First-principles data

DFT (LDA) run on Na2CdSiS4 (space group I-42m, #121) finished: conduction-band effective mass = 0.28 mₑ
DFT-PBEsol run on Pd6CuZn2 (space group Fmmm, #69), neutral copper on the palladium site (next to 2 Cu, 8 Pd and 2 Zn), 27-atom cell, from the pure elements finished: defect formation energy = 0.10 eV
DFT-PBEsol run on Nb6MoW (space group Cmmm) finished: electronic DOS in a window of about ±0.4 eV centered on the Fermi energy = 1.086 states/eV per atom, alloy formation enthalpy from the P4/mmm parent compounds Nb3Mo and Nb3W = -0.075 meV per atom
DFT-PBEsol run on HfZrSbAs (space group P-3m1, #164), neutral arsenic vacancy (next to 6 Hf), 32-atom cell finished: electronic DOS in a window of about ±0.4 eV centered on the Fermi energy = 0.467 states/eV per atom
HSEsol+SOC run on SrPtO3 (space group R-3, #148) finished: calculated energy band gap = 3.03 eV
DFT-PBEsol run on MnFe2Co2 (space group P3m1, #156), aluminum incorporated on the cobalt sublattice (site 4 of 4), 25% Al (remark: doubtful) finished: electronic DOS in a window of about ±0.4 eV centered on the Fermi energy = 1.266 states/eV per atom, spin polarization P close to the Fermi level = -1.07 %, total spin moment m_s of the cell = 5.398 μ_B, maximum atom-resolved spin moment = 1.925 μ_B
DFT-HSE06 run on BaNi2Si (space group R-3m), (10-10) surface, 11.6 Å film finished: work function φ = 2.97 eV
DFT-PBEsol run on TaIr (space group Pmma, #51), indium incorporated on the tantalum sublattice (site 1 of 2), 1 in 12 finished: electronic DOS in a window of about ±0.4 eV centered on the Fermi energy = 0.742 states/eV per atom